DFT results

compound  system  functional  remark  energy referenced to the polar Pca21 film [meV per formula unit]
Hf0.5Zr0.5O2:Sc (Pca2₁, 6.25% cation-site substitution, 1.56% of O sites vacant for charge balance)  on a (001) polar-phase template at 0% epitaxial strain, in its own energetically favored orientation, one Hf15Zr15Sc2O63 quasirandom configuration  r2SCAN meta-GGA  not checked against measurements  0.0
antipolar Pbca-ZrO2 with 6.25% of the host cations replaced by aluminum and 1.56% of the oxygen sites left vacant to compensate  on a (001) polar-phase template at -3% epitaxial strain, in its own energetically favored orientation, one Zr30Al2O63 quasirandom configuration  r²SCAN+rVV10  not checked against measurements  -57.1
polar orthorhombic (Pca21) Hf0.5Zr0.5O2 with Ce on 6.25% of the cation sites  clamped to the polar phase's (001) plane at -3% biaxial strain, in its own lowest orientation, one quasi-random Hf15Zr15Ce2O64 cell  DFT (PBEsol)  not checked against measurements  -60.1
antipolar Pbca-Hf0.5Zr0.5O2 with 6.25% of the host cations replaced by yttrium and 1.56% of the oxygen sites left vacant to compensate  on a (001) polar-phase template at +3% epitaxial strain, in its own energetically favored orientation, one Hf15Zr15Y2O63 quasirandom configuration  DFT-LDA  not checked against measurements  -31.3
Hf0.5Zr0.5O2, orthorhombic, space group Pbcn (No. 60)  on a (001) polar-phase template at -1% epitaxial strain, in its own energetically favored orientation, one Hf16Zr16O64 quasirandom configuration  DFT-LDA  not checked against measurements  133.8
Hf0.5Zr0.5O2:Ca (Pca2₁, 3.12% cation-site substitution, 1.56% of O sites vacant for charge balance)  on a (111) polar-phase template at -1% epitaxial strain, in its own energetically favored orientation, one Zr16Hf15CaO63 quasirandom configuration  HSE06 on r²SCAN+rVV10 geometries  not checked against measurements  0.0
antipolar orthorhombic Pbca HfO2 with a cerium cation fraction of 6.25%  on a (111) polar-phase template at -3% epitaxial strain, in its own energetically favored orientation, one Hf30Ce2O64 quasirandom configuration  DFT-LDA  not checked against measurements  -14.8
Sc-doped tetragonal (P42/nmc) ZrO2 with Sc on 6.25% of cation sites and compensating vacancies on 1.56% of O sites  on a (001) polar-phase template at -1% epitaxial strain, in its own energetically favored orientation, one Zr30Sc2O63 quasirandom configuration  HSE06 on r²SCAN+rVV10 geometries  the same calculation in r2SCAN+rVV10 missed its lab check  16.3
ZrO2 in the monoclinic P21/c phase  -3% biaxial strain relative to the polar phase's (001) plane, lowest-energy orientation for this phase  r2SCAN meta-GGA  not checked against measurements  -43.0
HfO2 in the monoclinic P21/c phase  -3% biaxial strain relative to the polar phase's (111) plane, lowest-energy orientation for this phase  HSE06 on r²SCAN+rVV10 geometries  not checked against measurements; the monoclinic phase is strongly distorted  -49.2
titanium-doped HfO2, monoclinic P21/c polymorph, 6.25% cation-site doping  on a (111) polar-phase template at +1% epitaxial strain, in its own energetically favored orientation, one Hf30Ti2O64 quasirandom configuration  HSE06 on r²SCAN+rVV10 geometries  not checked against measurements; the monoclinic phase is strongly distorted  0.6
HfO2:Al (Pca2₁, 6.25% cation-site substitution, 1.56% of O sites vacant for charge balance)  on a (111) polar-phase template at 0% epitaxial strain, in its own energetically favored orientation, one Hf30Al2O63 quasirandom configuration  DFT-LDA  not checked against measurements  0.0
tetragonal (P42/nmc) Hf0.5Zr0.5O2 with Gd on 6.25% of the cation sites and compensating vacancies on 1.56% of the O sites  clamped to the polar phase's (111) plane at -2% biaxial strain, in its own lowest orientation, one quasi-random Hf15Zr15Gd2O63 cell  HSE06 on r²SCAN+rVV10 geometries  the same calculation in r2SCAN+rVV10 missed its lab check; the tetragonal cell is distorted, and is tetragonal only on average  -11.3
antipolar orthorhombic (Pbca) HfO2 with Sc on 6.25% of the cation sites and compensating vacancies on 1.56% of the O sites  clamped to the polar phase's (001) plane at -3% biaxial strain, in its own lowest orientation, one quasi-random Hf30Sc2O63 cell  DFT (PBEsol)  not checked against measurements  -85.0
P21/c ZrO2 with 3.12% of the cations replaced by Ca, charge-balanced by O vacancies at 1.56% site concentration  on a (001) polar-phase template at +2% epitaxial strain, in its own energetically favored orientation, one Zr31CaO63 quasirandom configuration  HSE06 on r²SCAN+rVV10 geometries  not checked against measurements  -93.0
monoclinic (P21/c) Hf0.5Zr0.5O2 with Ge on 6.25% of the cation sites  clamped to the polar phase's (111) plane at +1% biaxial strain, in its own lowest orientation, one quasi-random Hf15Zr15Ge2O64 cell  DFT (PBEsol)  not checked against measurements; the monoclinic phase is strongly distorted  28.3